compound, functional, result
gas-phase protolysis Mo(CH2CHCH2)Cp(CO)2 + HI → MoCpI(CO)2 + CH3CHCH2, ωB97X-D3(BJ), "transition-state entropy at 298 K and 1 bar (relative to the separated reactants, singlet path) -148.6 J/(mol K); zero-point contribution to the transition-state enthalpy (relative to the separated reactants, singlet path) 1.1 kJ/mol"
oxidative addition reaction Ni(CO)3 + HI → NiHI(CO)3 in the gas phase, ωB97X-D3(BJ), relative entropy ΔS of the singlet TS in step 2 of 2 at 298 K and 1 bar (separated reactants as zero) -143.1 J/(mol K); ΔE_ZPE (separated reactants → transition state of singlet step 2 of 2) 7.2 kJ mol⁻¹
gas-phase ligand-exchange reaction RuF5 + AlH3 → RuHF4 + AlH2F, ωB97X-D3(BJ), "transition-state entropy at 298 K and 1 bar (relative to the separated reactants, quartet path) -134.0 J/(mol K); zero-point contribution to the transition-state enthalpy (relative to the separated reactants, quartet path) 6.9 kJ/mol"
gas-phase ligand exchange Nb((CH3)3CN)(N(CH3)2)3 + AlH3 → NbH((CH3)3CN)(N(CH3)2)2 + AlH2(N(CH3)2), ωB97X-D3(BJ), relative entropy ΔS of the singlet TS in step 2 of 2 at 298 K and 1 bar (separated reactants as zero) -178.6 J/(mol K); ΔE_ZPE (separated reactants → transition state of singlet step 2 of 2) 15.8 kJ mol⁻¹